DFT results

[r2SCAN+rVV10] OH-terminated SiO2(101) (α-cristobalite, single silanols, 4.9 OH nm⁻²), etch step (*O)3Si(CF3) + HF(g) → (*O)2SiF(CF3) + *OH (HF breaking the Si-O back bond), 1.63 nm² cell (remark: charges from the smooth valence density): Bader charge of the reacting O atom at the transition state = -1.56 e, Bader charge of the reacting Si atom at the transition state = 3.15 e, Bader charge of the reacting F atom at the transition state = -0.80 e, Bader charge of the reacting H atom at the transition state = 0.69 e
[r2SCAN+rVV10] fluorinated rutile SnO2(110), with 4.7 terminal F and 4.7 bridging F per nm², etch step *SnF + HF(g) → *SnF-F + H (on 1 O) (HF splitting its H-F bond), 1.29 nm² cell (remark: sensitive to the slab's thickness; charges from the smooth valence density): Bader charge of the reacting O atom at the transition state = -1.29 e, Bader charge of the reacting Sn atom at the transition state = 2.61 e, Bader charge of the reacting F atom at the transition state = -0.70 e, Bader charge of the reacting H atom at the transition state = 0.69 e
[r2SCAN+rVV10] amorphous HfO2 with 6.7×10¹⁴ F atoms/cm², etch step *HfF4 + *O + HF(g) + HF(g) → *HfF4-F + *O-H + HF(g) (HF splitting its H-F bond over HfF4 and O, with a second HF as the proton's relay), at a site where one Hf atom starts bonded to O at 1.96, O at 2.03, O at 2.03, F at 2.16, F at 2.18, F at 2.25, F at 2.43 Å, 1.19 nm² cell (remark: one patch of a glass that a learned potential made; one site of one small amorphous model; the saddle covers only a later part of the step; the saddle may be that of another motion; the surface is metastable, as it has a lower form): Bader charge of the reacting O atom at the transition state = -1.30 e, Bader charge of the reacting Hf atom at the transition state = 2.82 e
[r2SCAN+rVV10] hydroxylated m-ZrO2(-111) with 4.5 bridging OH/nm², reaction Mo(CO)6 → Mo(CO)5* + CO, 1.33 nm² cell: Bader charge of the reacting O atom at the transition state = -1.25 e, Bader charge of the reacting Mo atom at the transition state = 1.46 e, Bader charge of the reacting C atom at the transition state = 1.03 e
[r2SCAN+rVV10] non-crystalline Al2O3 with 7.2 surface OH groups per square nanometer, reaction [C4H9O3P]H* + MoOCl4 → [C4H9O3P]MoOCl3* + HCl at a full inhibitor layer of butylphosphonic acid (bound by BuPO3H2 + OH* → PC4H10O3* + H2O; 5.4 per nm²), less one molecule per cell,, 1.11 nm² cell (remark: one patch of a glass that a learned potential made; the reference layer relaxed to a lower form; the slab has a lower form): Bader charge of the reacting O atom at the transition state = -1.31 e, Bader charge of the reacting H atom at the transition state = 0.52 e, Bader charge of the reacting Mo atom at the transition state = 2.49 e, Bader charge of the reacting Cl atom at the transition state = -0.56 e
[r2SCAN+rVV10] non-crystalline TiO2 with 4.1 surface OH groups per square nanometer, reaction Ru(chd)(CO)3 → Ru(chd)(CO)2* + CO (Ru(chd)(CO)3 = tricarbonyl(1,3-cyclohexadiene)ruthenium), 1.46 nm² cell (remark: one patch of a glass that a learned potential made): Bader charge of the reacting O atom at the transition state = -1.19 e, Bader charge of the reacting Ru atom at the transition state = 0.84 e, Bader charge of the reacting C atom at the transition state = 1.13 e
[r2SCAN+rVV10] non-crystalline InGaZnO4 with 6.9 surface OH groups per square nanometer, reaction Ru(tmm)(CO)3 → Ru(tmm)(CO)2* + CO (Ru(tmm)(CO)3 = tricarbonyl(trimethylenemethane)ruthenium), 1.16 nm² cell (remark: one patch of a glass that a learned potential made; the slab has a lower form): Bader charge of the reacting O atom at the transition state = -1.24 e, Bader charge of the reacting Ru atom at the transition state = 0.88 e, Bader charge of the reacting C atom at the transition state = 1.13 e
[r2SCAN+rVV10] hydroxylated wurtzite ZnO(0001) surface with a bridging OH density of 5.6 nm⁻², reaction O-H* + SnBr4 → O-SnBr3* + HBr (first ligand exchange), 1.08 nm² cell (remark: the polar slab has an unscreened field; the saddle covers only a later part of the step; the saddle may be that of another motion): Bader charge of the reacting O atom at the transition state = -1.20 e, Bader charge of the reacting H atom at the transition state = 0.17 e, Bader charge of the reacting Sn atom at the transition state = 1.90 e, Bader charge of the reacting Br atom at the transition state = -0.17 e
[r2SCAN+rVV10] (0001) surface of ruthenium carrying 4.0 O per nm² on the terrace, etch step *RuO + *O → RuO2(g) (the Ru is an adatom, and takes O from the terrace), 1.01 nm² cell: Bader charge of the reacting O atom at the transition state = -0.94 e
[r2SCAN+rVV10] β-Si3N4(0001) with 6.0 × 10¹⁴ cm⁻² OH and 6.0 × 10¹⁴ cm⁻² NH, reaction O-[C3H9Si]* + Hf(NMe2)4 → O-Hf(NMe2)3* + [C3H9Si]NMe2 (Hf(NMe2)4 = tetrakis(dimethylamido)hafnium) at a full inhibitor layer of (dimethylamino)trimethylsilane (bound by SiMe3(NMe2) + H* → SiC3H9* + C2H7N; 2.0 per nm²), less one molecule per cell,, 1.50 nm² cell (remark: an unconfirmed saddle; the slab has a lower form): Bader charge of the reacting O atom at the transition state = -1.62 e, Bader charge of the reacting Si atom at the transition state = 2.98 e, Bader charge of the reacting Hf atom at the transition state = 2.39 e, Bader charge of the reacting N atom at the transition state = -1.43 e
[r2SCAN+rVV10] Cu2O(100) with 5.6×10¹⁴ cm⁻² bridging OH (copper native oxide model), reaction Ru(tmm)(CO)3 → Ru(tmm)(CO)2* + CO (Ru(tmm)(CO)3 = tricarbonyl(trimethylenemethane)ruthenium) at a full inhibitor layer of bis(dimethylamino)dimethylsilane (bound by SiMe2(NMe2)2 + H* → SiC4H12N* + C2H7N; 1.4 per nm²), less one molecule per cell,, 1.43 nm² cell (remark: an unconfirmed saddle): Bader charge of the reacting O atom at the transition state = -1.19 e, Bader charge of the reacting Ru atom at the transition state = 0.79 e, Bader charge of the reacting C atom at the transition state = 1.03 e
[r2SCAN+rVV10] OH-covered wurtzite CoO(0001) (5.7 bridging OH/nm²) as a model for the native oxide on Co, reaction Ru(dmbd)(CO)3 → Ru(dmbd)(CO)2* + CO (Ru(dmbd)(CO)3 = tricarbonyl(2,3-dimethylbutadiene)ruthenium), 1.40 nm² cell: Bader charge of the reacting O atom at the transition state = -1.22 e, Bader charge of the reacting Ru atom at the transition state = 0.88 e, Bader charge of the reacting C atom at the transition state = 0.83 e
[r2SCAN+rVV10] Ir(111) with 1.0 O per nm² on its terrace, etch step *IrO + *O → IrO2(g) (the Ir is an adatom, and takes O from the terrace), 1.02 nm² cell: Bader charge of the reacting O atom at the transition state = -0.78 e